With HSE06+BSE, we obtain for CdMg3S3Se (#160) a binding energy of the lowest direct exciton of 0.403 eV, an energy of the lowest bright exciton of 2.857 eV and a refractive index at 589 nm with excitons of 2.345.
Calculations on PtLiAgSb (#216) with HSE yield a density of states within about 0.2 eV of the Fermi level of 0.241 states/eV per atom, a mean Fermi velocity of 10.25 10⁵ m/s, an elastic constant C11 of 101.1 GPa, an elastic constant C12 of 105.2 GPa and an elastic constant C44 of 38.15 GPa.
With r2SCANh, we obtain for InGa2Sb3 (I-4m2) (at 2 GPa) a calculated band gap of 0.8 eV.
With LDA, we obtain for AgICl6 (#225) a calculated band gap of 0.0 eV.
With r2SCAN+D3(BJ)-ATM, we obtain for Ga5N2As3 (#160) (at p = 3 GPa) a volume of 17 Å³ per atom.
With r2SCAN+D3(BJ)-ATM, we obtain for MgCdZn2S4 (#38) a static permittivity of 8.
With PET-MAD-S 1.6 (machine-learned potential), we obtain for Nb5Ge (#65) a bulk modulus of 150 GPa.
With r²SCAN, we obtain for Ag4In3GaO8 (P-3m1) (remark: doubtful) a hole mass (harmonic mean over directions) of 1.453 m_e.